Computed values

Np2TcIr3P4 (space group P-4m2) was studied in DFT-HSE06, where its computed E_gap equals 0.0 eV. Mn2 Nb1 Pt3 (space group #123) was studied in DFT-r2SCAN, where its mean atomic volume equals 15 Å³/atom.